First-principles data

- Fe4Al3B2 in P4/mmm, #123, Sn replacing Al (next to 2 Al, 4 B and 8 Fe), on 1 of 12 sublattice sites: DFT-PBEsol substitution energy 3.12 eV
- Ta2Au in Fmmm: MS-PBEl density of states within about 0.2 eV of the Fermi level 0.608 states/eV per atom, mean Fermi velocity 5.137 10⁵ m/s
- Y8As4P3S in R-3m, #166, neutral As-on-P antisite, 32 atoms per supercell: r2SCAN+SOC density of states within about 0.4 eV of the Fermi level 0.162 states/eV per atom
- Co4Ni in Immm, (001) surface, 18.3 Å film: LDA (VWN) net moment 1.41 μB/atom
- Ta15Nb in Cmmm, Mo substituting for Ta (site 2 of 7), 1 in 45: HSE12s density of states within about 0.4 eV of the Fermi level 1.103 states/eV per atom
- Mg2NiBr6 in C2/m, #12, S replacing Br (next to 2 Mg and 1 Ni), on 1 of 18 sublattice sites: DFT (r2SCAN) (remark: doubtful: it includes the strain energy of another functional's geometry) substitution energy 2.11 eV
- BaCaRu2O8 in R-3, #148, neutral vacant O site (3-fold site), vs. pure elements, 36 atoms/cell: DFT (r2SCAN) defect formation energy 2.22 eV
- GaAl3Sb4 in P3m1, #156, neutral vacant Sb site (site 1 of 4), vs. pure elements, 32 atoms/cell: DFT (r2SCAN) defect formation energy 3.70 eV
- NaZrS2 in R-3m, #166, (11-20) facet, slab thickness = 5.4 Å: DFT (r2SCAN) surface energy 0.79 J/m2
- Cd4ZnS4Te in I-4m2, #119: hybrid DFT (HSE06) lattice constant a 4.191 Å, lattice constant c 29.63 Å, density 4.919 g/cm³, mean distance to the nearest neighbour 2.534 Å, shortest distance between two atoms 2.410 Å
- Co2Pt2Cu in Imm2, #44, (010) facet, slab thickness = 3.6 Å: HISS (remark: doubtful: it includes the strain energy of another functional's geometry) surface energy 1.62 J/m2
- Pt2NiAl4 in R-3m, #166, (10-10) facet, slab thickness = 3.6 Å: DFT-PBEsol work function 4.20 eV